Calculated properties

ωB97X gives NaLiZnTe₂ (P3m1) (-1.5% isotropic strain within the (0001) plane) a calculated smallest direct gap of 6.036 eV.
GW (G₀W₀@r²SCAN) gives GeAs2Te4 (R-3m) (-1% uniaxial strain along [11-20]) (remark: doubtful) a calculated smallest direct gap of 0.332 eV.
PBEsol predicts that CaZrO3 (Amm2) has a calculated smallest direct gap of 3.964 eV.
r²SCANh predicts that Mg2SSe (P3m1) has a calculated smallest direct gap of 4.094 eV.
HSE06 predicts that CsCl-type CaO (at 6 gigapascals) has a calculated smallest direct gap of 4.831 eV and a hole mass (harmonic mean over directions) of 0.700 m_e. When CaO (NaCl structure, Fm-3m) at ambient pressure is measured, the smallest direct gap is 6.88 eV (2 K, at X).
HSE06 gives Rb2MgZnF6 (Fm-3m) a calculated smallest direct gap of 8.088 eV.
HSE06+D3 gives C₄H₆Cl₁₀Ge₄ (P-1) (+1% uniaxial deformation along [010]) a calculated smallest direct gap of 5.397 eV, an energy relative to the unstrained cell of 0.000 meV/atom and a uniaxial stress, positive in tension of 0.026 GPa.
PBEsol predicts that CrAl (Fd-3m) has a calculated smallest direct gap of 0.654 eV.
PBEsol gives HgZn3SSe3 (Cm) (+1.2% biaxial strain in the (001) plane) a calculated smallest direct gap of 0.528 eV.
HSE06 predicts that Cs2NaNF6 (Fm-3m) (at 9 GPa) has a calculated smallest direct gap of 4.403 eV and a hole mass (harmonic mean over directions) of 6.062 m_e.
HSE06 gives KIrS₂ (P-3m1) a calculated smallest direct gap of 2.551 eV, a shear modulus (Hill average) of 44.21 GPa, a Young's modulus (Hill average) of 111.8 GPa, an elastic constant C11 of 174.8 GPa, an elastic constant C12 of 57.57 GPa and an elastic constant C13 of 37.60 GPa.
r2SCAN predicts that KNa₂P (R3m) has a calculated smallest direct gap of 0.468 eV.